First-principles data

| Compound | Space group | Case | Functional | Remark | Result |
|---|---|---|---|---|---|
| WTaRu6 | P-6m2 | - | GGA-PBEsol | - | C33 568.9 GPa; C44 154.4 GPa; νH 0.302; longitudinal wave velocity of the polycrystalline aggregate 6.007 km s⁻¹; S-wave velocity of the polycrystalline material 3.198 km s⁻¹; Debye temperature from elastic constants 440.4 K |
| SrMg2Ti2O7 | Imm2 | - | r²SCAN+D3(BJ) | - | relative permittivity εr (electronic contribution, averaged over directions) 4.571; n_avg (long-wavelength limit, mean over directions) 2.138 |
| ordered SnSe1.75S0.25 | R3m | - | PBEsol+D3(BJ) | - | hole eff. mass (directional harmonic avg.) 0.643 m0 |
| CaAg4Au | R3m | - | HSE06 hybrid DFT | - | volume per atom 20.4 Å3/atom |
| AgMg2Ga | R3m | - | GGA-PBEsol | doubtful | DOS near EF (about ±0.2 eV) 0.333 states/eV per atom |
| Zn5S2Se2Te | R3m | - | MACE-MPA-0 (machine-learned potential) | - | K0 55 GPa |
| RhPt5 | Cmmm | +3% biaxial strain in the (010) plane | GGA-PBEsol | - | volume per atom 15.1 Å3/atom |
| RuCuAl2 | Fm-3m | - | LDA (VWN) | - | DOS near EF (about ±0.2 eV) 0.398 states/eV per atom; average Fermi velocity 6.926 10⁵ m/s |